Calculated properties

| compound | space group | functional | result |
|---|---|---|---|
| WRhIr4 | Cmmm | DFT (r2SCAN) | interband ε2 (0.5 eV) 108; interband ε2 (0.75 eV) 93; interband ε2 (1 eV) 72; interband ε2 (1.25 eV) 54; interband ε2 (1.5 eV) 47; interband ε2 (2 eV) 47 |
| D019 MoRh3 | P63/mmc | DFT (r2SCAN) | interband ε2 (0.5 eV) 69; interband ε2 (0.75 eV) 60; interband ε2 (1 eV) 47; interband ε2 (1.25 eV) 47; interband ε2 (1.5 eV) 54; interband ε2 (2 eV) 57 |
| Pd2MnIn | Fm-3m | DFT (r2SCAN) | interband ε2 (0.5 eV) 13; interband ε2 (0.75 eV) 4.7; interband ε2 (1 eV) 5.4; interband ε2 (1.25 eV) 5.7; interband ε2 (1.5 eV) 6.7; interband ε2 (2 eV) 6.6 |
| Ca₅Sn₃ | I4/mcm | DFT (r2SCAN) | interband ε2 (0.5 eV) 5.5; interband ε2 (0.75 eV) 4.5; interband ε2 (1 eV) 6.2; interband ε2 (1.25 eV) 9.4; interband ε2 (1.5 eV) 12; interband ε2 (2 eV) 25 |
| UVC₂ | Pnma | DFT (r2SCAN) | interband ε2 (3 eV) 18; interband ε2 (5 eV) 10 |
| YIrIn | P-62m | DFT (r2SCAN) | interband ε2 (3 eV) 17; interband ε2 (5 eV) 8.9 |
| V₆NiPt | Pm3̄ | DFT (r2SCAN) | interband ε2 (0.5 eV) 112; interband ε2 (0.75 eV) 77; interband ε2 (1 eV) 59; interband ε2 (1.25 eV) 59; interband ε2 (1.5 eV) 55; interband ε2 (2 eV) 41 |
| A15 V₃Ge | Pm3̄n | DFT (r2SCAN) | interband ε2 (0.5 eV) 68; interband ε2 (0.75 eV) 40; interband ε2 (1 eV) 37; interband ε2 (1.25 eV) 46; interband ε2 (1.5 eV) 38; interband ε2 (2 eV) 32 |
| VHSe | P2₁/m | r²SCAN+rVV10 | interband ε2 (3 eV) 11; interband ε2 (5 eV) 8.3 |
| Fe₅Ga₃ | Cmmm | DFT (r2SCAN) | interband ε2 (0.5 eV) 75; interband ε2 (0.75 eV) 42; interband ε2 (1 eV) 31; interband ε2 (1.25 eV) 24; interband ε2 (1.5 eV) 21; interband ε2 (2 eV) 18 |
| Ta₂VW₅ | I4/mmm | DFT (r2SCAN) | interband ε2 (3 eV) 18; interband ε2 (5 eV) 22 |
| Ba3Zn2Sn2 | C2/m | DFT (r2SCAN) | interband ε2 (3 eV) 11; interband ε2 (5 eV) 5.7 |
| YScRh2 | Fm-3m | DFT (r2SCAN) | interband ε2 (0.5 eV) 83; interband ε2 (0.75 eV) 41; interband ε2 (1 eV) 32; interband ε2 (1.25 eV) 19; interband ε2 (1.5 eV) 14; interband ε2 (2 eV) 9.8 |
| Sr₂CaPd₆Pt₃ | R3̄m | DFT (r2SCAN) | interband ε2 (0.5 eV) 47; interband ε2 (0.75 eV) 43; interband ε2 (1 eV) 51; interband ε2 (1.25 eV) 42; interband ε2 (1.5 eV) 26; interband ε2 (2 eV) 19 |
| BaIr₂In₉ | P6/mmm | DFT (r2SCAN) | interband ε2 (0.5 eV) 11; interband ε2 (0.75 eV) 15; interband ε2 (1 eV) 26; interband ε2 (1.25 eV) 36; interband ε2 (1.5 eV) 51; interband ε2 (2 eV) 28 |
| Y5Ir3 | P63/mcm | DFT (r2SCAN) | interband ε2 (0.5 eV) 60; interband ε2 (0.75 eV) 48; interband ε2 (1 eV) 44; interband ε2 (1.25 eV) 39; interband ε2 (1.5 eV) 30; interband ε2 (2 eV) 17 |